DFT results

crystal, space group, case, method, remark, result
NiCuAl3 intermetallic, -, "film with its surfaces parallel to the (11-20) planes, about 8 Å thick", DFT-PBEsol, -, a-axis lattice constant 4.793 Å; unit cell dimension b 10.24 Å; mean nearest-neighbor separation 2.434 Å; thickness excluding van der Waals radii 7.028 Å
Au2SnSb, R-3m, "(11-20) surface, 4.1 Å film", DFT (LDA), -, mean density of states in a window of roughly ±0.2 eV centred on E_F 0.430 states/eV per atom
TeSe2, C2/m, "sheet, 2 layers", HSE06+D3, -, energy of cleavage 0.23 J m-2
AlIn4As2Sb3, Cm, -, DFT-HSE06, doubtful: it includes the strain energy of another functional's geometry, mixing energy relative to In5As2Sb3 and Al5As2Sb3 in the Cm structure 2.634 meV per atom
BiAs3Se6(010), No. 11, 5.7 Å film, DFT-PBEsol, -, mean nearest-neighbor separation 2.447 Å; slab thickness between the outermost nuclei 4.521 Å; shortest nearest-neighbor distance 2.268 Å
Hf2Nb3C2N3(100), No. 12, 4.6 Å film, DFT-HSE06, -, work function φ 4.73 eV
Pd6InBi2 intermetallic, -, "film with its surfaces parallel to the (10-10) planes, about 13 Å thick (on the ordered crystal's own axes)", DFT-r2SCAN, -, mean density of states in a window of roughly ±0.2 eV centred on E_F 0.320 states/eV per atom
Cs3KCl4, Cmmm, "neutral Cs vacancy (site 2 of 2), 32-atom cell", DFT-PBEsol, -, calculated widest DOS gap near the Fermi level E_F 4.863 eV; calculated occupied-unoccupied gap 0.000 eV
YZrZn2 intermetallic, No. 225, -, DFT-PBEsol, -, lowest optical phonon frequency at Γ (imaginary shown as negative) 127.2 cm^-1
rhombohedral BiAlO3, No. 161, "point defect Ag_Al, 1 in 8", DFT-HSE06, -, a-axis lattice constant 5.433 Å; cell length c 13.51 Å; average distance from the impurity site to the 6 nearest atoms 2.110 Å; volumetric strain based on volume per atom 3.541 %
Ca3NTe, No. 166, "point defect Se_Te, 1 in 7", rMS-RPBEl, doubtful: it includes the strain energy of another functional's geometry, energy of substitution 0.00 eV
TaCo4Ga3 intermetallic, No. 139, -, DFT-HSE06, doubtful: it includes the strain energy of another functional's geometry, formation energy -0.27 eV atom⁻¹
Ag4Al3 intermetallic, No. 139, "(001) surface plane, 13.9 Å film", DFT-r2SCAN, -, mean nearest-neighbor separation 2.820 Å; slab thickness between the outermost nuclei 12.19 Å; shortest nearest-neighbor distance 2.788 Å
Ba4PtAg2 intermetallic, No. 12, "(110) surface plane, 13.5 Å film", DFT-r2SCAN, -, mean nearest-neighbor separation 3.012 Å; slab thickness between the outermost nuclei 12.55 Å; shortest nearest-neighbor distance 2.814 Å
TeP2O6F2, No. 147, "point defect O_i^×, 33-atom cell, from the pure elements", DFT (LDA), doubtful: it includes the strain energy of another functional's geometry, defect formation enthalpy ΔH_f 1.19 eV
B-V2O5, -, "point defect Rh_V, 12.5% Rh", DFT-r2SCAN, -, total spin magnetic moment of the cell 2 Bohr magnetons; largest local spin magnetic moment μ_spin 0.771 Bohr magnetons
hafnium titanium nitride (HfTiN), No. 156, "point defect V_Hf^×, 27-atom cell, from the pure elements", PET-MAD-S 1.6 (machine-learned potential), -, defect formation enthalpy ΔH_f 3.32 eV
TaMo3S4Se4, No. 6, "2D slab, 2 layers", rVV10, -, energy of cleavage 0.49 J m-2
AlCoNiAg intermetallic, No. 47, -, TM, -, calculated band gap E_g 0.00 eV
AgIn3Sb2Te2, No. 115, "point defect In_Te^×, 32-atom cell", vdW-DF3-opt1, -, calculated occupied-unoccupied gap 0.000 eV
Cr2B, I4/mcm, "(101) surface, 11.4 Å film", DFT (LDA), doubtful: it includes the strain energy of another functional's geometry, surface energy 3.98 J m-2
lithium scandium niobium nitride (LiSc2NbN4), No. 42, "point defect V_Li^×, 32-atom cell", AM05, doubtful, total spin magnetic moment of the cell 0.407 Bohr magnetons; largest local spin magnetic moment μ_spin 0.079 Bohr magnetons
Al4CO4, Cmc21, "(010) surface, 8.6 Å film", HSE06@PBE, -, calculated band gap E_g 2.18 eV
LaHCl2, No. 194, "point defect V_La^×, 32-atom cell", DFT (LDA), -, total spin magnetic moment of the cell 1.003 Bohr magnetons